Computed values

- RhCl(CO)* → Rh(CO)* + Cl* on Al/Rh-terminated RhAl(110): rev-vdW-DF2 (remark: this method puts whole depositions too far uphill) energy of reaction with all species adsorbed separately 0.32 eV
- bare ruthenium(0001), reaction PhSH → S* + C6H5* + H* (in which further bonds part too; PhSH = benzenethiol), 1.01 nm² supercell: optB88-vdW//r²SCAN+rVV10 (remark: not checked against measurements; other bonds change too) energy change of reaction from isolated reactants to adsorbed products -4.70 eV
- CH2CHC_ad → CHCHC_ad + H_ad on the (010) facet of ScSi terminated by both Sc and Si (axis lengths c < a < b): RPBE//rev-vdW-DF2 (remark: not checked against measurements) energy of reaction with all species adsorbed separately -0.17 eV
- the reaction Al(Me-amd)(CH3)2* → Al(CH3)2* + Me-amd* on Rh(111), Me-amd: N,N'-dimethylacetamidinate: r²SCAN+rVV10//rev-vdW-DF2 (remark: this method puts whole depositions too far uphill; the slab's lower magnetic state isn't used) energy of reaction with all species adsorbed separately 0.15 eV
- the reaction SiCl3OH* → SiCl3* + OH* on Si-terminated tetragonal WSi2(112): rev-vdW-DF2 (remark: not checked against measurements) energy of reaction with all species adsorbed separately -1.12 eV
- bare Mo(110), reaction SiMe3(NHSiMe3) → C6H18NSi2* + H* (by C-H scission; SiMe3(NHSiMe3) = hexamethyldisilazane), 1.12 nm² cell: RPBE//r²SCAN+rVV10 (remark: not checked against measurements) reaction energy from the separated reactants to the adsorbed products, with the surface annealed 0.19 eV
- reaction Hf(CH3NCH2)(N(CH3)2)* → Hf(N(CH3)2)* + CH3NCH2* on Hf/N-terminated HfN(100): RPBE//rev-vdW-DF2 (remark: this method puts whole depositions too far uphill; the program warned about an electronic state) energy of reaction with all species adsorbed separately 1.39 eV
- *HCOOH → *COOH + *H over W(110): optB88-vdW//rev-vdW-DF2 (remark: not checked against measurements) energy of reaction with all species adsorbed separately -0.33 eV
- H/O/TiN(111) with a full O layer on the next-layer N sites and an H:O ratio of 1:3, H sitting on O, reaction O-H* + Hf(NMe2)4 → O-Hf(NMe2)3* + HNMe2 (with further changes of bonds; Hf(NMe2)4 = tetrakis(dimethylamido)hafnium), 0.93 nm² supercell: RPBE//r²SCAN+rVV10 (remark: not checked against measurements; other bonds change too; the gaseous product is hardly bound there) energy change of reaction from isolated reactants to adsorbed products 0.25 eV
- the reaction cyclo[C(O)CH2CH2CHCHCH2CH2CH]* + O* → cyclo[C(O)CH2CHCHCHCH2CH2CH]* + OH* on Cu(111): optB88-vdW//rev-vdW-DF2 (remark: not checked against measurements) energy of reaction with all species adsorbed separately -0.11 eV
- methylated amorphous SiO2 (a model of SiOCH), with 2.8 Si-CH3 and 1.4 OH per nm², reaction O-H* + SiH3Cl → O-SiH3* + HCl, 1.45 nm² cell: rev-vdW-DF2//r²SCAN+rVV10 (remark: not checked against measurements; one patch of a glass that a learned potential made; the slab may have a lower form) energy change of reaction from isolated reactants to adsorbed products -0.39 eV, reaction energy from the separated reactants to the separated products -0.16 eV, desorption energy E_des of the gas-phase product 0.23 eV
- non-crystalline TiO2 with 4.1 surface OH groups per square nanometer, reaction O-H* + HfI4 → O-HfI3* + HI, 1.46 nm² supercell: rev-vdW-DF2//r²SCAN+rVV10 (remark: not checked against measurements; one patch of a glass that a learned potential made) energy change of reaction from isolated reactants to adsorbed products -1.49 eV, reaction energy from the separated reactants to the separated products -1.08 eV, desorption energy E_des of the gas-phase product 0.41 eV
- Si0.5Ge0.5(100)(2×1) with one H per dimer atom, etch step (*Ge)SiH3 + H(g) → *Ge• + SiH4(g) (H• breaking the last Si-Ge back bond, from the Si side; once the site has reacted with 2 H2), site with one Si atom initially bonded to three H (1.48, 1.48, 1.49 Å) and one Ge (2.39 Å), 1.22 nm² surface cell: r²SCAN+rVV10 (remark: not checked against measurements; one random arrangement of the alloy) reaction energy from the separated reactants to the separated products -1.55 eV
- the reaction Ta(NH)Br* → TaBr* + NH* on N-terminated ε-TaN(10-11): r²SCAN+rVV10//rev-vdW-DF2 (remark: this method puts whole depositions too far uphill) energy of reaction with all species adsorbed separately 0.37 eV
- non-crystalline Ta2O5 with 4.7 surface OH groups per square nanometer, reaction O-H* + MoO2Cl2 → O-MoO2Cl* + HCl at a full inhibitor layer of butanethiol (bound by BuSH + OH* → C4H9S* + H2O; 3.1 per nm²), less one molecule per cell,, 1.27 nm² supercell: r²SCAN+rVV10 (remark: not checked against measurements; one patch of a glass that a learned potential made; the slab has a lower form) energy change of reaction from isolated reactants to adsorbed products -0.59 eV
- Re(0001) with 8.6×10¹⁴ cm⁻² F adsorbed on the terrace, etch step *ReF5 + *F → ReF6(g) (the Re is an adatom, and takes F from the terrace), 1.05 nm² surface cell: rev-vdW-DF2//r²SCAN+rVV10 (remark: not checked against measurements; the open-shell product is less sure) net reaction energy after product desorption 2.36 eV, desorption energy of the product molecule 1.12 eV, negative of the adsorption energy of the gaseous product in its most stable adsorbed form found 1.09 eV
- cleavage of oxygen from surface-bound OSiO, with SiO and O both staying adsorbed, on Mo3Si(110) terminated by silicon: optB88-vdW//rev-vdW-DF2 (remark: not checked against measurements) energy of reaction with all species adsorbed separately 0.59 eV
- hydroxylated monoclinic ZrO2(-111), with 4.5 bridging OH per nm², reaction O-H* + Ru(EtCp)2 → O-Ru(EtCp)* + EtCpH (Ru(EtCp)2 = bis(ethylcyclopentadienyl)ruthenium), 1.33 nm² cell: optB88-vdW//r²SCAN+rVV10 (remark: not checked against measurements) energy change of reaction from isolated reactants to adsorbed products -0.01 eV, reaction energy from the separated reactants to the separated products 1.67 eV, net reaction energy with reactants and products at infinite separation and the surface annealed 1.08 eV, desorption energy E_des of the gas-phase product 1.68 eV
- reaction NH3* + O* → NH2* + OH* on Ru/Si-terminated CsCl-type RuSi(110): r²SCAN+rVV10//rev-vdW-DF2 (remark: not checked against measurements) energy of reaction with all species adsorbed separately 0.68 eV
- CCN* → CN* + C* on Al/Ir-terminated IrAl(110): r²SCAN+rVV10//rev-vdW-DF2 (remark: not checked against measurements) energy of reaction with all species adsorbed separately -0.20 eV
- the reaction TiF4* + SiCl3* → TiF3* + SiCl3F* on Si-terminated C54-TiSi2(111): RPBE//rev-vdW-DF2 (remark: this method puts whole depositions too far uphill) energy of reaction with all species adsorbed separately 0.17 eV
- amorphous Hf2Si2O5N2, reaction Hf-O + H2O → Hf-OH + H-O of one molecule with one Hf-O bond, at one 2.11 Å bond picked as typical, with the attacked Hf bonded to 4 O and 2 N, and the leaving O to 1 Si and 2 Hf at angles of 97° and 100° to the bond: r²SCAN+rVV10 (remark: this method missed its lab check on reaction energies; a learned potential made the glass; other bonds change too; the search is unsure in glasses with a metal; the attacked bond doesn't fully break) energy of reaction from the separated gas molecule and glass, negative when energetically favored -0.07 eV
- hydroxyl-covered α-Al2O3(0001) surface bearing 15.3 bridging OH groups nm⁻², reaction O-H* + O-BCl2* → (O)2BCl* + HCl (later ligand exchange; following O-H* + BCl3 → O-BCl2* + HCl; the grafted B is bonded to one O of the surface), 1.37 nm² surface cell: rev-vdW-DF2//r²SCAN+rVV10 (remark: not checked against measurements) reaction energy including product desorption 0.17 eV, ΔE_r to the adsorbed product state, prior to desorption -0.42 eV, desorption energy E_des (gaseous product) 0.59 eV
- surface reaction CH2CCHC(CH2)OH* → CH2CCHC(CH2)O* + H* on the Si-terminated PtSi(011) surface (axes b < a < c): rev-vdW-DF2 (remark: not checked against measurements) energy of reaction with all species adsorbed separately -0.74 eV
- the reaction Mo(HBr)N* → MoN* + HBr* on Mo/N-terminated β-Mo2N(001): optB88-vdW//rev-vdW-DF2 (remark: this method puts whole depositions too far uphill) energy of reaction with all species adsorbed separately 0.22 eV
- dissociation of adsorbed Al(CH3CH(CH2)CH3)Cl into Al(CH3CH(CH2)CH3)* and Cl* on Al-terminated γ-TiAl(110): rev-vdW-DF2 (remark: this method puts whole depositions too far uphill) energy of reaction with all species adsorbed separately 0.14 eV
- NH3* + I* → NH2* + HI* step on the (111) surface of NiSi with mixed Ni/Si termination: rev-vdW-DF2 (remark: not checked against measurements) energy of reaction with all species adsorbed separately 1.41 eV
- the reaction CH3CH2CH2* → CH3CHCH2* + H* on Ir(211): optB88-vdW//rev-vdW-DF2 (remark: not checked against measurements) energy of reaction with all species adsorbed separately -0.71 eV
- Si(111) with one F on each top Si atom, etch step (*Si)2SiF2 + HF(g) → (*Si)SiF3 + *SiH (HF breaking the Si-Si back bond; once the site has reacted with 1 F2), 1.15 nm² surface cell: HSE06-D3(BJ)//r²SCAN+rVV10 with a ωB97M-V cluster correction (remark: not checked against measurements; an adsorbed atom starts beneath the surface; other bonds change too) reaction energy from the separated reactants to the product -1.17 eV
- a-Si3N4 surface at coverages of 4.3 nm⁻² for NH2 and 4.3 nm⁻² for NH, etch step (*N)2(*NH)Si(NH2) + HF(g) + HF(g) → (*N)(*NH)SiF(NH2) + *NH + HF(g) (HF breaking the Si-N back bond (to *N), with a second HF as the proton's relay), surface Si with pre-reaction bonds to N of 1.71, 1.71, 1.81 and 1.85 Å, of which the 1.81 Å one breaks, lateral cell area 1.16 nm²: HSE06-D3(BJ)//r²SCAN+rVV10 (remark: not checked against measurements; one patch of a glass that a learned potential made; one site of one small amorphous model; the surface is metastable, as it has a lower form) E(separated products) − E(separated reactants) at the best site found -2.18 eV
- reaction of adsorbed AlF with adsorbed H to form adsorbed Al and adsorbed HF on Al-terminated Al3Ta(110): rev-vdW-DF2 (remark: this method puts whole depositions too far uphill) energy of reaction with all species adsorbed separately 1.10 eV
- bare Co(0001), reaction MoO2Cl2 → MoOCl2* + O* at a full inhibitor layer of butanethiol (bound by BuSH → C4H9S* + ½ H2; 6.1 per nm²), 1.47 nm² cell: rev-vdW-DF2//r²SCAN+rVV10 (remark: not checked against measurements; the inhibitors move aside, over an unknown barrier) energy change of reaction from isolated reactants to adsorbed products 1.06 eV